| Formula | Case | Theory | Remark | Transition level ε(1+/1−) measured down from the CBM [eV] |
|---|---|---|---|---|
| nitrogen substituting for oxygen in amorphous indium gallium zinc oxide (In:Ga:Zn = 3:1:2) | original local environment of the O site: 1 Ga at 1.85 Å, 2 Zn at 2.02 and 2.05 Å, 1 In at 2.11 Å | r2SCAN meta-GGA | a learned potential made the glass; not checked against measurements, and a related check on crystals missed; the RPA puts such levels lower in energy; one site in one model; includes a lasting rearrangement of the glass | 0.25 |